Calculated properties

DD-RSH-CAM predicts that the F_As defect in Al4Sb3As (space group P-43m, cubic) (an ordered alloy) (remark: a charge may not be stable; a further charge may be stable) has a lowest stable charge of -2 e.
r2SCAN ΔSCF on r2SCAN+rVV10 geometries predicts that a surface Ga atom (bonded to 3 N, and to Cl of the adsorbate; 0.1 Å below the adsorbate-free surface's top heavy atom) beside reacted AlMe2Cl (split into CH3AlCl (on Ga and N) and CH3 (on Ga)) on clean GaN(10-10) (coverage 1.01 per nm²) (remark: its lab check passed, but had no case like this; other products may be lower) has a core-level Ga 2p3/2 binding-energy shift (relative to the substrate's own line) of 0.51 eV, an initial-state part of the Ga 2p3/2 shift (relative to the substrate's own line) of 0.40 eV and a final-state (screening) part of the Ga 2p3/2 shift (relative to the substrate's own line) of 0.11 eV.
PBEsol on HSE06 geometries gives the S_O-N_O complex in wurtzite ZnO (charge +2, spin 1/2, about C1 symmetry, nucleus: Zn with 3 O at 1.92 to 1.95 Å and 1 S at 2.33 Å, 3.24 Å from the atom with the most spin) (remark: the isotropic part lacks core polarization) an isotropic ⁶⁷Zn hyperfine coupling a of -5.30 MHz and an axial ⁶⁷Zn hyperfine coupling b (A∥ = a + 2b) of 0.86 MHz.
hybrid DFT (HSE06) gives the C_i-C_Si complex in 4H-SiC (space group P63mc, hexagonal) (4H polytype, charge -1, spin 1/2, on the quasi-cubic site of Si, about Cs symmetry, nucleus: Si with 4 C at 1.83 to 1.89 Å, 2.67 Å from the atom with the most spin, mean of 2 alike) a net spin on the atom (in its Voronoi cell) of 0.032 electrons, a net s spin on the atom (in its PAW sphere) of 0.006 electrons, a net p spin on the atom (in its PAW sphere) of 0.010 electrons and a net d spin on the atom (in its PAW sphere) of 0.004 electrons.
DFT (r2SCAN) predicts that a Ge dangling bond (backed by three Ge) with added SH near the interface of HfO2 on Ge(001) (0.6 Å into the Ge from interface 2, the lower (001) face of Ge against HfO2) (remark: one site in one model; the site was built around H, so may be tight; a lower structure may be missing; the passivant also bonds to other atoms; includes a wider rearrangement of the stack; a nearby site is lower; a lower state of another sort isn't counted; its depth differs with its charge; not checked against measurements) has a binding energy (positive if bound) relative to a free SH radical (charge 0 before and after) of 3.27 eV, a binding energy (positive if bound) relative to a free SH radical (Fermi level at the VBM of Ge) of 3.03 eV, a binding energy (positive if bound) relative to a free SH radical (Fermi level at mid-gap of Ge) of 2.90 eV and a binding energy (positive if bound) relative to a free SH radical (Fermi level at the CBM of Ge) of 2.77 eV.
r2SCAN+rVV10 gives a free-standing (100) slab of polar orthorhombic (Pca21) HfO2 with 6 cation layers (polar axis c, 1×2 cell, bare, doped with 1 Ca for Hf and 1 O vacancy per 51 Å² cell, dopants in the outermost cation layer) (remark: not checked against measurements; the doped film is only metastable) a mean change on doping in the bond vectors of cation layer 1 (counted from the face near the dopants) of 0.73 Å, a mean change on doping in the bond vectors of cation layer 2 (counted from the face near the dopants) of 0.31 Å, a mean change on doping in the bond vectors of cation layer 3 (counted from the face near the dopants) of 0.10 Å, a mean change on doping in the bond vectors of cation layer 4 (counted from the face near the dopants) of 0.03 Å, a mean change on doping in the bond vectors of cation layer 5 (counted from the face near the dopants) of 0.02 Å and a mean change on doping in the bond vectors of cation layer 6 (counted from the face near the dopants) of 0.01 Å.
DFT (r2SCAN) gives a freestanding 4.71 nm (010) film of ZrSi2 (space group Cmcm, orthorhombic) (31 atomic layers, both faces Si-terminated and cut 2.14 Å above the next Zr layer) a relaxed interlayer spacing (layers 1 and 2 from the top) of 2.234 Å, a relaxed interlayer spacing (layers 2 and 3 from the top) of 0.658 Å and a relaxed interlayer spacing (layers 3 and 4 from the top) of 1.586 Å.
DFT (PBEsol) gives the band of the Si-O stretch of O bonded to Hf and Si (mixed with the Hf-O stretch of O bonded to Hf and Si; one mode per cell) at the reacting site before the step O-HfCl3* + O → O-HfOCl2* + Cl (earlier: HfCl4 binds at O-H and loses Cl as HCl) on α-cristobalite SiO2(101) with 4.9 single silanols per nm² (1.6 nm² cell) (remark: such values missed their lab check in r2SCAN+rVV10) a harmonic wavenumber of 1009 cm-1.
r2SCAN+rVV10 gives antipolar orthorhombic Pbca ZrO2 with cation fractions of 6.25% calcium and 12.5% niobium (stress-free, one quasi-random Zr26Nb4Ca2O64 cell) an effective coordination number of Nb of 6.4, a mean bond length of Nb of 2.044 Å, an effective coordination number of Zr of 6.7, a mean bond length of Zr of 2.146 Å, an effective coordination number of Ca of 6.7 and a mean bond length of Ca of 2.301 Å.
hybrid DFT (HSE06) gives the Hg_Si defect in zinc-blende SiGe (an ordered alloy, charge +1, spin 3/2, about Td symmetry, nucleus: Si with 4 Ge at 2.40 Å, 7.87 Å from the atom with the most spin, mean of 12 alike) (remark: the ground state is unsure; probably depends on the cell's size; sensitive to the k-mesh; the isotropic part lacks core polarization) a principal ²⁹Si hyperfine value (smallest in size) of -0.49 MHz, a principal ²⁹Si hyperfine value (middle in size) of -0.64 MHz and a principal ²⁹Si hyperfine value (largest in size) of -3.09 MHz.
r2SCAN molecular dynamics gives the S PKA in WS2 (2H polytype, bonded to 3 W, 150-atom cell at 0 K, at r2SCAN+rVV10's lattice, kicked about 3° off [10-10], 65° from pointing at a bonded neighbour, on a line that passes 1.4 Å from the W atom 3.7 Å ahead) a farthest excursion of the struck atom (after a recoil of 6.91 eV) of 1.36 Å, a farthest excursion of the struck atom (after a recoil of 9.95 eV) of 1.96 Å, a farthest excursion of the struck atom (after a recoil of 11.9 eV) of 2.48 Å, a farthest excursion of the struck atom (after a recoil of 14.3 eV) of 3.04 Å, a farthest excursion of the struck atom (after a recoil of 17.2 eV) of 4.21 Å and a farthest excursion of the struck atom (after a recoil of 20.6 eV) of 4.62 Å.
LAK with a full core hole on r2SCAN geometries gives an O atom (neighbours In at 2.08 Å (which has 5 O), In at 2.09 Å (5 O), Zn at 2.18 Å (5 O), In at 2.38 Å (5 O); 1.88 Å from the defect) at an O vacancy (charge +2; the missing O was bonded to 2 In and 1 Zn; nearest metals Zn at 2.3 Å, In at 2.3 Å, In at 2.5 Å, Zn at 3.0 Å and Zn at 3.1 Å) in a-In-Zn-O (cation ratio In:Zn = 5:1) (1 eV broadening, energy scale calibrated to ZnO's measured peak) (remark: not checked against measurements; a learned potential made the glass) a peak cross-section of the O K-edge absorption (1st of 3 peaks) of 1.25 Mb, a peak cross-section of the O K-edge absorption (2nd of 3 peaks) of 0.61 Mb and a peak cross-section of the O K-edge absorption (3rd of 3 peaks) of 0.53 Mb.
transition-state theory on RPBE with PBEsol's prefactor predicts that a Pt monomer on W(211) (remark: the same calculation in r2SCAN+rVV10 missed its lab check on barriers) has a rate per path of hopping in the easiest direction (25 °C) of 520000 s⁻¹, a rate per path of hopping in the easiest direction (100 °C) of 9.8e+06 s⁻¹, a rate per path of hopping in the easiest direction (250 °C) of 2.8e+08 s⁻¹ and a rate per path of hopping in the easiest direction (400 °C) of 1.8e+09 s⁻¹.
RPBE//rev-vdW-DF2 predicts that the reaction Ta(NH3)Cp(CO)* → Ta(NH2)Cp(CO)* + H* on N-terminated ε-TaN(10-11) (remark: the barrier may be too low, as DFT didn't follow the whole path) has an activation barrier from the adsorbed reactant of 1.05 eV.
r2SCAN+rVV10//rev-vdW-DF2 predicts that CoCl2 adsorbed on Co/Si-terminated CoSi(100) precovered with 15.4 H per nm² (1.17 nm² cell) (remark: the same calculation in rev-vdW-DF2 missed its lab check on clean surfaces; the slab's lower magnetic state isn't used) has an adsorption energy (negative if bound) of -2.27 eV and a change in adsorption energy from the clean surface (positive if weaker) of 1.17 eV.
rev-vdW-DF2 predicts that an ordered monolayer of the alcohol C10H5F17O (R-OH → RO* + H*, R = 1H,1H,2H,2H-perfluorodecyl, H* on a surface anion) on clean AlN(10-10) surface (2.16 molecules per nm², 1 per cell) (remark: this kind of calculation missed its lab check; such changes were mostly too negative) has a change in work function on coating (the step in the vacuum level, with no band bending) of -0.40 eV.
HSE06 ΔSCF on r2SCAN+rVV10 geometries predicts that a surface Ga atom (bonded to 5 O, and to N of the adsorbate; 1.7 Å below the adsorbate-free surface's top heavy atom) beside the adsorbed product of the step O-H* + Ti(NMe2)4 → O-Ti(NMe2)3* + HNMe2 on OH-covered β-Ga2O3(010) (terminal hydroxyl density 5.8 nm⁻², bridging hydroxyl density 5.8 nm⁻²) (coverage 0.73 per nm²) (remark: its lab check passed, but had no case like this; its calibration, in a metal, may not carry over; the product may have lower forms) has a core-level Ga 2p3/2 binding energy (from the vacuum level of the adsorbate-free surface, calibrated to one measured line) of 1122.28 eV.
ωB97M-V//r2SCAN+rVV10 predicts that the ligand transfer F* + Htfac → tfac* + HF (tfac = trifluoroacetylacetonate), which hands tfac to a top Li atom (originally bonded to 5 F) on LiF(100) (1.18 nm² cell) (remark: r2SCAN+rVV10 missed its lab check on barriers; a higher saddle may lie on the way; a lower path may exist; the barrier may be largely the molecule's release from another site; the saddle may be that of another motion) has an activation barrier (from the adsorbed state) of 1.96 eV, a transition-state energy (relative to the separated reactants) of 1.24 eV and a reverse barrier (from the adsorbed products) of 0.09 eV.
harmonic transition-state theory on RPBE//rev-vdW-DF2 predicts that the reaction RuCp2* → Ru(cyclo[CCHCHCHCH])(Cp)* + H* on Ru(10-11) (remark: an adsorbate's ring lies on the surface, and has nearly left its metal) has a log10 of the backward rate constant in s⁻¹ (300 °C, per site at unit coverages) of -10.7.
optB86b-vdW on r2SCAN geometries gives the Sb_N defect in WN (space group Pm-3m, cubic) (rich limits set by the pure elements or spontaneous vacancies, ignoring other compounds) (remark: not checked against measurements) a solution energy (W-rich, Sb from bulk Sb) of 6.39 eV and a solution energy (N-rich, Sb from bulk Sb) of 7.47 eV.
HISS + one-dimensional multiphonon theory with HSE06 coupling predicts that Al on Ge's site in rutile GeO2 (space group P42/mnm) (net spin 1 μB at charge 0 and 0 μB at charge -1) (remark: from an extrapolated curve; near or past the s-wave limit, so it only shows fast capture; such values missed their lab check badly, and real capture can be far faster) has a direct multiphonon capture cross-section at 300 K (hole capture at charge -1) of 4.7e-13 cm².
DFT (r2SCAN) gives the Re_Nb defect in ferroelectric LiNbO3 (remark: the spin is unsure) a unpaired electrons (charge +2) of 0.0, a unpaired electrons (charge +1) of 1, a unpaired electrons (charge 0) of 2, a unpaired electrons (charge -1) of 3, a local moment on the Re atom (charge +1, in its PAW sphere) of 0.71 μB and a local moment on the Re atom (charge 0, in its PAW sphere) of 1.47 μB.
LAK ΔSCF on r2SCAN geometries gives an O atom (neighbours Ga at 1.88 Å (which has 4 O), In at 2.04 Å (4 O), In at 2.18 Å (5 O); 2.31 Å from the defect) at an O vacancy holding one H (charge +1; as H on metal; the missing O was bonded to 3 In and 1 Ga; nearest metals In at 2.0 Å, In at 2.1 Å, Ga at 2.4 Å, In at 2.6 Å and In at 3.8 Å) in amorphous In-Ga oxide (In:Ga = 1:1) (remark: not checked against measurements; a learned potential made the glass; without the cell's charged background, about 0.2 eV higher per unit of positive charge) a core-level O 1s binding-energy shift (relative to its element's mean in the defect-free film) of 0.27 eV.
rev-vdW-DF2//r2SCAN+rVV10 gives the reaction Y(Me2amd)3* → Y vacancy + Y(Me2amd)3(g) (Me2amd = N,N'-dimethylacetamidinate) at a top Y atom (originally bonded to 8 F) on (010) surface of YF3 (1.66 nm² cell) (remark: not checked against measurements; a state may be metastable) a desorption energy of the etch product of 2.86 eV.